Compound; Space group; Functional; Calculated min. direct gap [eV]; Bandgap calculated with spin–orbit coupling (SOC) [eV]
C15H15NO4S; P-1; hybrid DFT (HSE06); 3.94; 3.94